Computed values

Measurements on ZnTe (F-43m) find a shear modulus of 23.5 GPa, a Young's modulus of 61.1 GPa, a Poisson's ratio of 0.31, a longitudinal speed of sound of 3.8 km/s (298 K) and a Debye temperature of 223 K. r2SCAN meta-GGA predicts that ZnTe (P6222) has a shear modulus (Hill average) of 30.31 GPa, a Young's modulus (Hill average) of 76.67 GPa, a Poisson's ratio (Hill average) of 0.265, a longitudinal speed of sound in a polycrystal of 3.915 km/s, a transverse speed of sound in a polycrystal of 2.214 km/s and an elastic Debye temperature of 247.7 K.
MACE-MPA-0 (machine-learned potential) gives orthorhombic BaSnTi2O6 (Pmm2) (remark: doubtful: it relaxed to a cell whose proportions differ from the given one's by over 8%) a shear modulus (Hill average) of 38.84 GPa, a Young's modulus (Hill average) of 94.36 GPa, a Poisson's ratio (Hill average) of 0.215, a longitudinal speed of sound in a polycrystal of 4.683 km/s, a transverse speed of sound in a polycrystal of 2.822 km/s and an elastic Debye temperature of 374.7 K.